1. tetragonal SnPbF4: HSE06 calculated Eg 4.24 eV; vs expt.: SnPbF4 (fluorite, Fm-3m): band gap 3.5 eV (quenched to room temperature)